Simulation summary

crystal	symmetry	theory	result
CaZr5N6	No. 12	DFT (r2SCAN)	unscreened Drude ħω_p 5.79 eV; minimum unscreened plasma energy over polarizations 5.07 eV; first (lowest) plasmon energy 2.64 eV; optical transparency window width ΔE above the plasmon 0.15 eV; −Re(ε)/Im(ε) at a wavelength of 633 nm 4.4; solar absorptance α_s (opaque) 25 %
VMo15	No. 65	DFT (r2SCAN)	unscreened Drude ħω_p 7.97 eV; minimum unscreened plasma energy over polarizations 7.80 eV; first (lowest) plasmon energy 11.17 eV; solar absorptance α_s (opaque) 34 %; light transmittance τ_v of a 10 nm layer 14 %; width of the hyperbolic frequency range 0.00 eV
Ir2SnGe	No. 59	DFT (r2SCAN)	unscreened Drude ħω_p 5.60 eV; minimum unscreened plasma energy over polarizations 4.55 eV; first (lowest) plasmon energy 19.65 eV; −Re(ε)/Im(ε) at a wavelength of 633 nm 0.18; solar absorptance α_s (opaque) 43 %; light transmittance τ_v of a 10 nm layer 27 %
LaAg3Zn	No. 107	DFT (r2SCAN)	unscreened Drude ħω_p 4.50 eV; minimum unscreened plasma energy over polarizations 4.34 eV; first (lowest) plasmon energy 8.95 eV; −Re(ε)/Im(ε) at a wavelength of 633 nm 1.2; solar absorptance α_s (opaque) 29 %; light transmittance τ_v of a 10 nm layer 40 %
BaRh5As3	Cmcm	DFT (r2SCAN)	unscreened Drude ħω_p 1.94 eV; minimum unscreened plasma energy over polarizations 1.72 eV; first (lowest) plasmon energy 16.79 eV; solar absorptance α_s (opaque) 44 %; light transmittance τ_v of a 10 nm layer 22 %; width of the hyperbolic frequency range 0.00 eV
MgAg6Ga	No. 2	DFT (r2SCAN)	unscreened Drude ħω_p 6.55 eV; minimum unscreened plasma energy over polarizations 6.38 eV; first (lowest) plasmon energy 7.48 eV; −Re(ε)/Im(ε) at a wavelength of 633 nm 2.4; solar absorptance α_s (opaque) 17 %; light transmittance τ_v of a 10 nm layer 36 %
SmRhGe	No. 62	DFT (r2SCAN)	unscreened Drude ħω_p 2.99 eV; minimum unscreened plasma energy over polarizations 2.69 eV; first (lowest) plasmon energy 15.68 eV; solar absorptance α_s (opaque) 49 %; light transmittance τ_v of a 10 nm layer 28 %; width of the hyperbolic frequency range 0.00 eV
SrCu6Sn6	No. 71	DFT (r2SCAN)	unscreened Drude ħω_p 4.87 eV; minimum unscreened plasma energy over polarizations 4.11 eV; first (lowest) plasmon energy 13.63 eV; −Re(ε)/Im(ε) at a wavelength of 633 nm 0.48; solar absorptance α_s (opaque) 28 %; light transmittance τ_v of a 10 nm layer 16 %
Fe2CoSi	No. 71	DFT (r2SCAN)	unscreened Drude ħω_p 5.61 eV; minimum unscreened plasma energy over polarizations 5.35 eV; first (lowest) plasmon energy 20.42 eV; solar absorptance α_s (opaque) 41 %; light transmittance τ_v of a 10 nm layer 26 %; width of the hyperbolic frequency range 0.00 eV
CsCl-type tin(II) telluride	-	r2SCAN+rVV10	unscreened Drude ħω_p 6.77 eV; first (lowest) plasmon energy 15.55 eV; solar absorptance α_s (opaque) 37 %; light transmittance τ_v of a 10 nm layer 14 %; mean imaginary part of the interband dielectric function from 800 to 2500 nm 16
LaPt4Sn	No. 216	DFT (r2SCAN)	unscreened Drude ħω_p 3.36 eV; first (lowest) plasmon energy 12.76 eV; solar absorptance α_s (opaque) 42 %; light transmittance τ_v of a 10 nm layer 15 %; mean imaginary part of the interband dielectric function from 800 to 2500 nm 43
Sr3InP	No. 12	r2SCAN+rVV10	unscreened Drude ħω_p 1.55 eV; minimum unscreened plasma energy over polarizations 0.49 eV; first (lowest) plasmon energy 10.24 eV; solar absorptance α_s (opaque) 60 %; light transmittance τ_v of a 10 nm layer 37 %; width of the hyperbolic frequency range 0.31 eV
Sc6FeSn2	No. 189	DFT (r2SCAN)	unscreened Drude ħω_p 1.71 eV; minimum unscreened plasma energy over polarizations 0.91 eV; first (lowest) plasmon energy 13.99 eV; solar absorptance α_s (opaque) 48 %; light transmittance τ_v of a 10 nm layer 32 %; width of the hyperbolic frequency range 0.00 eV
Y6Bi2SbTe3	No. 12	r2SCAN+rVV10	unscreened Drude ħω_p 4.07 eV; minimum unscreened plasma energy over polarizations 3.79 eV; first (lowest) plasmon energy 1.29 eV; optical transparency window width ΔE above the plasmon 0.00 eV; solar absorptance α_s (opaque) 59 %; light transmittance τ_v of a 10 nm layer 49 %
CaCo2B2N	No. 139	DFT (r2SCAN)	unscreened Drude ħω_p 3.17 eV; minimum unscreened plasma energy over polarizations 1.98 eV; first (lowest) plasmon energy 14.20 eV; −Re(ε)/Im(ε) at a wavelength of 633 nm 0.04; solar absorptance α_s (opaque) 45 %; light transmittance τ_v of a 10 nm layer 27 %
TaFeRhGa	No. 216	DFT (r2SCAN)	unscreened Drude ħω_p 2.78 eV; first (lowest) plasmon energy 16.67 eV; solar absorptance α_s (opaque) 49 %; light transmittance τ_v of a 10 nm layer 22 %; mean imaginary part of the interband dielectric function from 800 to 2500 nm 28
UCu2Si2	No. 139	DFT (r2SCAN)	unscreened Drude ħω_p 2.69 eV; minimum unscreened plasma energy over polarizations 2.06 eV; first (lowest) plasmon energy 16.54 eV; solar absorptance α_s (opaque) 47 %; light transmittance τ_v of a 10 nm layer 24 %; width of the hyperbolic frequency range 0.00 eV
ZrPd2Zn3	No. 191	DFT (r2SCAN)	unscreened Drude ħω_p 4.72 eV; minimum unscreened plasma energy over polarizations 4.04 eV; first (lowest) plasmon energy 12.22 eV; −Re(ε)/Im(ε) at a wavelength of 633 nm 0.12; solar absorptance α_s (opaque) 39 %; light transmittance τ_v of a 10 nm layer 27 %
Sr2RhGa3	P63/mmc	DFT (r2SCAN)	unscreened Drude ħω_p 3.87 eV; minimum unscreened plasma energy over polarizations 3.09 eV; first (lowest) plasmon energy 12.58 eV; −Re(ε)/Im(ε) at a wavelength of 633 nm 0.05; solar absorptance α_s (opaque) 44 %; light transmittance τ_v of a 10 nm layer 28 %
PrPdHg	No. 189	DFT (r2SCAN)	unscreened Drude ħω_p 3.48 eV; minimum unscreened plasma energy over polarizations 2.99 eV; first (lowest) plasmon energy 7.02 eV; −Re(ε)/Im(ε) at a wavelength of 633 nm 0.09; solar absorptance α_s (opaque) 41 %; light transmittance τ_v of a 10 nm layer 31 %
Hf2NbSi2	P4/mbm	DFT (r2SCAN)	unscreened Drude ħω_p 3.69 eV; minimum unscreened plasma energy over polarizations 3.41 eV; first (lowest) plasmon energy 18.82 eV; solar absorptance α_s (opaque) 47 %; light transmittance τ_v of a 10 nm layer 27 %; width of the hyperbolic frequency range 0.00 eV
Ga3Al5	Fmmm	DFT (r2SCAN)	unscreened Drude ħω_p 12.08 eV; minimum unscreened plasma energy over polarizations 11.90 eV; first (lowest) plasmon energy 14.94 eV; −Re(ε)/Im(ε) at a wavelength of 633 nm 2.5; solar absorptance α_s (opaque) 8 %; light transmittance τ_v of a 10 nm layer 7 %
LaSnSb2	No. 20	r2SCAN+rVV10	unscreened Drude ħω_p 3.45 eV; minimum unscreened plasma energy over polarizations 1.54 eV; first (lowest) plasmon energy 14.27 eV; solar absorptance α_s (opaque) 41 %; light transmittance τ_v of a 10 nm layer 20 %; width of the hyperbolic frequency range 0.32 eV
InGa2Sn	No. 63	DFT (r2SCAN)	unscreened Drude ħω_p 7.36 eV; minimum unscreened plasma energy over polarizations 6.71 eV; first (lowest) plasmon energy 12.80 eV; −Re(ε)/Im(ε) at a wavelength of 633 nm 1.4; solar absorptance α_s (opaque) 15 %; light transmittance τ_v of a 10 nm layer 9 %